First-principles data

Crystal  Symmetry  Functional  Remark  Magnetic moment [μB per atom]
KNaCu₂TeS  No. 59  r2SCANh  -  0.00
thulium silver chloride TmAg₃Cl₆  No. 148  DFT-r2SCAN  4f moments left out  0.00
barium calcium bromide BaCa₂Br₆  No. 162  r2SCAN0  -  0.00
lithium yttrium germanide LiYGe  No. 62  DFT-r2SCAN  -  0.00
Mg₅Sn₂ intermetallic  No. 72  DFT-r2SCAN  -  0.00
LuScPd intermetallic  No. 189  DFT-r2SCAN  -  0.00
CoIr2  P63/mmc  DFT (LDA)  -  0.00
LiScHf₅Zr₁₄O₃₉  No. 1  DFT-r2SCAN  -  0.00